- NiV (110) [P4/mmm], slab thickness = 8.8 Å: LDA work function 4.52 eV